| Formula | Method | Remark | Eex for descent of the step (from the upper edge) [eV] | Ehrlich–Schwöbel barrier via atomic exchange (saddle-point energy at the step minus that on the terrace) [eV] |
|---|---|---|---|---|
| single Ir adatom at an Ti-substituted B-type step of Ir(111), with every second edge atom replaced by Ti | r2SCAN+rVV10 | this method missed its lab check on barriers; the adatom is metastable, as it's lower once it enters or rearranges the surface; the program warned about an electronic state; the added element's arrangement is assumed | 0.097 | -0.767 |